First-principles data

* Si(100)-(2×1), with one H on each dimer atom, after adsorbing 2.5 HF per nm², 1.18 nm² cell: r²SCAN+rVV10 (remark: a rebuilt layer, which a real surface needn't reach; from a provisional projection) ⟨ICOHP⟩ of intact Si–Si back bonds prior to surface modification (lifted surface Si bearing 3 added F) -5.06 eV, mean ICOHP of the surviving back bonds to silicon after modification, for a lifted surface silicon atom bonded to 3 of the added fluorine atoms -6.22 eV